DFT results

formula & space group & case & functional & remark & density of states within about 0.4 eV of the Fermi energy [states/eV per atom] \\
\hline
Li$_2$MgTl & No. 225 & zinc atom occupying a thallium lattice site (ZnTl), 12.5% Zn-doped & PBE & doubtful & 0.287 \\
InGa6As2Sb5 & R3m & neutral As interstitial, 42-atom cell & PBEsol & - & 0.129 \\